Simulation summary

Calculations on substitutional N on an O site with added H near the amorphous Al₂O₃/amorphous InGaZnO₄ interface (2.7 Å deep in a-InGaZnO₄, measured from interface 2) with TASK (remark: one site in one model; shallow levels aren't counted; the passivant doesn't stay bonded at the defect; a nearby site is lower; a lower state of another sort isn't counted; includes a wider rearrangement of the stack; a more oxidized form may be more stable; its depth differs with its charge) yield a stable charge with the Fermi level at the VBM of amorphous InGaZnO4 of 6 e. With HSE06 hybrid DFT, we obtain for Zn on Si's site near the interface of amorphous SiO2 on amorphous InGaZnO4 (2.3 Å into the amorphous SiO2 from interface 1, at a site bonded to 4 O) (remark: one site in one model; shallow levels aren't counted; includes a wider rearrangement of the stack) a stable charge with the Fermi level at the VBM of amorphous InGaZnO4 of 2 e and a stable charge with the Fermi level at the CBM of amorphous InGaZnO4 of -1 e.